Simulation summary

Crystal; Symmetry; System; Method; Remark; Result
LiGdMg2Mo6O16; P3m1; -; r2SCAN+U; -; "shear modulus 74 GPa; Young's modulus 191 GPa"
Ba2SrAs2S6; Cc; -; optB86b-vdW; -; "density 4.01 g/cm³; energy above competing phases 39 meV/atom"
NiTi3O8; Cmmm; -; r2SCAN+U; -; calculated band gap 0.18 eV
SmPt4In(110) slab; F-43m; -; r2SCAN meta-GGA; -; surface energy 1.37 J/m²
Dy9Y6H4O15F11; Cm; dysprosium-site calcium; r2SCAN, against HSE06's band edges; 4f levels left out; "defect's donor level, below the conduction-band bottom 3.25 eV; defect's acceptor level, above the valence-band top 2.35 eV; defect's deepest level, from the nearer band edge 2.35 eV"
K2H(CN); R3m; -; r2SCAN+rVV10; -; "density 1.56 g/cm³; energy above competing phases 100 meV/atom; cohesive energy 3.68 eV/atom"
HfZrNi2; Pmma; -; r2SCAN meta-GGA; -; magnetic moment 0.00 μB per atom
V4C3S2; P-3m1; compare: mixture; LDA against the same mixture relaxed again; -; energy in LDA above the mixture of its competing phases 52 meV per atom